Computed values

formula & space group & system & functional & remark & ΔE_f [eV] \\
\hline
Co₄GeSi₃ & #146 & neutral Co monovacancy (VCo) (next to 6 Co, 1 Ge and 6 Si), 32-atom supercell, referenced to the pure elements & PET-OMat-S (machine-learned potential) & - & 1.39 \\
LiSbTe₂ & #164 & neutral Sb-on-Te antisite (SbTe), 36-atom supercell, referenced to the pure elements & SevenNet-l3i5+D3(BJ) (machine-learned potential) & - & 0.78 \\
Zr₆CN₃ & #146 & neutral N monovacancy (VN) (site 1 of 3), 30-atom supercell, referenced to the pure elements & PBE & - & 3.51 \\
GaB₃As₃Sb & #25 & neutral B monovacancy (VB) (site 2 of 3), 32-atom supercell, referenced to the pure elements & PBE & doubtful: it includes the strain energy of another functional's geometry & 0.28 \\
Sc₂TiSiO₇ & #8 & neutral Cu interstitial defect (Cuᵢ), 33-atom supercell, referenced to the pure elements & r2SCAN & doubtful: it includes the strain energy of another functional's geometry & 3.36 \\
molybdenum mononitride (MoN) & #194 & neutral Mo monovacancy (VMo) (site 2 of 2), 32-atom host supercell, Mo-rich regime & PBE & doubtful: it includes the strain energy of another functional's geometry & -0.32 \\
KLiBi₂O₆ & #146 & neutral Bi interstitial (Biᵢ), 30-atom supercell, referenced to the pure elements & PBEsol & - & -2.49 \\
Hf₄CN₃ & #221 & neutral C monovacancy (VC), 32-atom supercell, referenced to the pure elements & PBEsol & - & 1.68 \\
In₂Ga₆Se₅S₃ & #156 & neutral In-on-S antisite (InS) (site 2 of 3), 48-atom supercell, referenced to the pure elements & PBEsol+D3 & doubtful: it includes the strain energy of another functional's geometry & 3.21 \\
MgCl2 & P42/mnm & neutral Cl vacancy, under -1% of biaxial strain in the (001) plane, 24-atom cell, Mg-rich & PBE & - & 1.54 \\
La2CuO4 & Cmce & neutral La vacancy, 28-atom cell, from the pure elements & AM05 & doubtful: it includes the strain energy of another functional's geometry & 9.16 \\
Sn₃Ge₃N₈ & #166 & neutral Sn monovacancy (VSn), 28-atom supercell, referenced to the pure elements & revPBE & doubtful: it includes the strain energy of another functional's geometry & 5.31 \\
InGa2AlSb4 & P1 & neutral Ga-on-Al antisite, 32-atom cell, from the pure elements & r2SCAN & - & 0.06 \\
PbZrTe₃ & #160 & neutral Zr monovacancy (VZr), 35-atom supercell, referenced to the pure elements & LDA & doubtful: it includes the strain energy of another functional's geometry & 3.75 \\
B2 AlIr & #221 & neutral Ir-on-Al antisite (IrAl), 32-atom host supercell, Al-rich regime & PBE & doubtful & 5.60 \\
Ni3Au2Cd3 & Pmmm & neutral Cd vacancy (next to 4 Au, 4 Cd and 4 Ni), 32-atom cell, from the pure elements & r2SCAN+rVV10 & doubtful: it includes the strain energy of another functional's geometry & 1.24 \\
h-TiAl₂ & - & neutral Ti monovacancy (VTi), 36-atom host supercell, Ti-rich regime & PET-OMat-S (machine-learned potential) & - & 2.01 \\
Zr₃Te₂S & #155 & neutral Zr interstitial (Zrᵢ), 24-atom supercell, referenced to the pure elements & r2SCAN+rVV10 & doubtful: the reference from which the result counts may be unsound & 4.43 \\
Sc3TiN4 & Pm-3m & neutral N vacancy (next to 6 Sc), 32-atom cell, from the pure elements & r2SCAN & - & 4.41 \\
WMo3S3Se5 & P3m1 & neutral S vacancy (site 3 of 3), 36-atom cell, from the pure elements & PET-MAD-S 1.6+D3(BJ) (machine-learned potential) & - & 3.34 \\
InGa3P3As & P3m1 & neutral As-on-Ga antisite (next to 3 As and 1 P), 32-atom cell, from the pure elements & PET-OMat-S (machine-learned potential) & - & 1.89 \\
Pd₅InAs & #123 & neutral As interstitial (Asᵢ), 28-atom supercell, referenced to the pure elements & PBE & doubtful: it includes the strain energy of another functional's geometry & 2.91 \\
Hf3Zr2CN4 & Cm & neutral Hf vacancy (site 2 of 3), 30-atom cell, from the pure elements & MACE-MPA-0 (machine-learned potential) & - & 3.81 \\
LiInTi₂O₆ & #146 & neutral In monovacancy (VIn), 40-atom supercell, referenced to the pure elements & BLYP & doubtful: it includes the strain energy of another functional's geometry & 7.42 \\